DFT results

## In2Ga3PAs4 in Imm2, No. 44
DFT-PBEsol results
elastic Debye temperature: 300.8 K

## Ti3CuAg2S8 in R-3m
PET-MAD-S 1.6 (machine-learned potential) results
elastic Debye temperature: 198.4 K

## KNaPdS2 in Cmc21, No. 36
DFT-PBEsol results
elastic Debye temperature: 275.9 K

## MgHg3SeTe3 in Pmm2, No. 25
MACE-MPA-0 (machine-learned potential) results
elastic Debye temperature: 150.6 K

## CsRb3Br4F4 in Amm2, No. 38
hybrid DFT (HSE06) results
elastic Debye temperature: 145.0 K

## YSeF in P4/nmm
DFT-PBEsol results
elastic Debye temperature: 386.3 K

## Fe2Ru3Co4Ni in Pm, No. 6
MACE-MPA-0 (machine-learned potential) results
elastic Debye temperature: 407.8 K

## Au6InSb in P-6m2, No. 187
DFT-PBEsol results
elastic Debye temperature: 106.3 K

## MgCd2HgTe4 in R3m, No. 160
DFT-PBEsol results
elastic Debye temperature: 156.4 K

## Sc5IrIn4 in P4/mmm, No. 123
DFT-PBEsol results
elastic Debye temperature: 297.5 K

## Ba2Mg2ScBi4 in C2/m, No. 12
DFT-PBEsol results
elastic Debye temperature: 164.4 K

## Au4InSb3 in Cm, No. 8
PET-OMat-S (machine-learned potential) results
elastic Debye temperature: 148.9 K

## Li2YLuF8 in I-4, No. 82
WC results
elastic Debye temperature: 340.9 K

## PtAl2In2Ga in P-4m2, No. 115
MACE-MPA-0 (machine-learned potential) results
elastic Debye temperature: 208.4 K

## TaNbMoP3 in Amm2, No. 38
DFT-PBEsol results
elastic Debye temperature: 536.4 K

## MgAl2SnO6 in R3, No. 146
DFT-PBEsol results
elastic Debye temperature: 730.7 K

## In2Ga2AlAs5 in I-4m2
DFT-PBEsol results
elastic Debye temperature: 293.0 K

## Y2Cr2CSi2 in C2/m
DFT-PBEsol results
elastic Debye temperature: 526.6 K

## ordered Ba0.125Ca0.875Pb2 in Pm, No. 6
PET-MAD-S 1.6 (machine-learned potential) results
elastic Debye temperature: 111.4 K

## CsYLuBr7 in Amm2, No. 38
DFT (r2SCAN) results
elastic Debye temperature: 185.4 K

## Mg5ZnS5Se in R3, No. 146
MACE-MPA-0 (machine-learned potential) results
elastic Debye temperature: 328.7 K

## In6NP3As2 in Cm, No. 8
PET-MAD-S 1.6 (machine-learned potential) results
elastic Debye temperature: 272.4 K

## ZrTi2WC4 in C2/m
DFT (r2SCAN) results
elastic Debye temperature: 747.5 K

## calcium metaniobate (CaNb2O6) in C2/m, No. 12
PET-MAD-S 1.6+D3(BJ) (machine-learned potential) results
elastic Debye temperature: 463.7 K

## Sc2RhZn in P4/mmm
DFT-PBEsol results
elastic Debye temperature: 342.8 K

## Pt3AgCu4 in Pmm2
EAM (force field) results
elastic Debye temperature: 235.1 K

## Hf3Zr3GaBi2 in P-62m, No. 189
PET-OMAD-S (machine-learned potential) results
elastic Debye temperature: 253.3 K

## Na4AgCl5 in R-3m
DFT-PBEsol results
elastic Debye temperature: 256.8 K

## InTiO2 in C2/m, No. 12
DFT-PBEsol results
elastic Debye temperature: 390.8 K

## mercury polonide (HgPo) in P3121, No. 152
DFT (r2SCAN) results
elastic Debye temperature: 96.83 K

## La2RuFeSi4 in Amm2, No. 38
DFT-PBEsol results
elastic Debye temperature: 435.5 K

## Hf2Au8Zn in Immm, No. 71
DFT-PBEsol results
elastic Debye temperature: 190.4 K